Calculated properties

Compound; Functional; Ec − EF at the interface [eV]
rhodium(001) bonded to magnesium silicon nitride (010); r²SCAN+rVV10 with HSE06 band edges; 3.24